Crystal, Symmetry, System, Theory, Remark, Minimum optical phonon frequency ω_min at the Γ point (imaginary modes negative) [1/cm]
GaAl6NAs6, Cm, -, GFN1-xTB (tight binding), -, 46.69
diamond (C), -, "+1% biaxial strain in the (111) plane, other dimensions held", non-SCC DFTB (tight binding), -, 1309
MoS2, -, 2D sheet, MS2, -, 287.0
Fe3TeO6, R-3, -, CHGNet 0.3.0 (machine-learned potential), not the ground state; doubtful: it relaxed to a cell whose proportions differ from the given one's by over 8%, 79.11
LiAuB2Si2, P-3m1, -, PBE, -, -95.52
orthorhombic CuInNiSn, Pmm2, -, PET-OMat-S (machine-learned potential), -, 34.98
rhombohedral GaLiTe2, R3m, -, PET-OMat-S (machine-learned potential), -, 32.88
TiO2-II, Pbcn, +1% uniaxial strain along [001], GFN1-xTB (tight binding), -, 135.1
rhombohedral CO6SiSr2, R32, +3% biaxial strain in the (0001) plane, PET-OMat-S (machine-learned potential), -, 88.07
cubic Cl3KPb, -, -, PET-OMAD-S (machine-learned potential), -, -72.62
LiPd2Zn, Fm-3m, -, PBE, "doubtful: differences from other cells or methods may come from unequal k-meshes, smearings or other settings", 145.5
trigonal S2V, P-3m1, -, rev-vdW-DF2, -, 249.0